Calculated properties

At the HSE06 level, As$_3$Ga$_3$InSb (P3m1, trigonal) shows an elastic stiffness c44 of 30.59 GPa, a Hill-averaged Poisson ratio of 0.249, an empirical Vickers hardness estimate of 5.509 GPa, a speed of sound (longitudinal, polycrystalline) of 4.501 km/s, a v$_t$ (polycrystal) of 2.601 km/s and a θ$_D$ from the mean sound velocity of 290.9 K.
At the HISS level, InMgZr$_2$ (I4/mmm, tetragonal) shows a density of states within about 0.2 eV of the Fermi energy of 0.702 states/eV per atom and an avg. Fermi velocity v$_F$ of 4.651 10⁵ m/s.
According to HSE06, B5N2P2As (R3m) has a calculated band gap E$_g$ of 0.76 eV.
At the r²SCAN level, MgPb$_4$SSe$_4$ (Immm, orthorhombic) shows a bulk modulus of 53 GPa.
According to OFR2, ordered ScSi$_{1.5}$Ge$_{0.5}$ (R$\bar{3}$m, rhombohedral) (in the unit cell of Sc$_2$Al$_3$Ge) has a calculated band gap E$_g$ of 0.00 eV.
At the PET-OMat-S (machine-learned potential) level, YAlN2 (P3m1) (remark: without LO-TO splitting) shows a highest Γ-point phonon frequency of 690 cm⁻¹.
According to HSE06, Cd$_2$O$_8$Sn$_3$ (C2/m, monoclinic) (at 4.5 gigapascals) has a calculated band gap E$_g$ of 3.12 eV.
At the r²SCAN+D4 level, Al$_5$As$_2$P$_2$Sb (C2, monoclinic) (remark: doubtful) shows an electron effective mass of 0.32 m_0.
According to HSE06, Al$_2$LaZn$_2$ (I4/mmm, tetragonal) has an enthalpy of formation of -0.50 eV/atom.
At the r²SCAN level, Hg4Se3Te (Cm) (remark: without LO-TO splitting) shows a highest Γ-point phonon frequency of 167 cm⁻¹.
At the r²SCAN level, BaK$_2$MgP$_2$ (P$\bar{4}$m2, tetragonal) shows an enthalpy of formation of -0.64 eV/atom.
At the MACE-MPA-0 (machine-learned potential) level, Ba$_2$O$_6$SnTa (Fm$\bar{3}$m, cubic) shows a mean atomic volume of 15.4 Å³ per atom.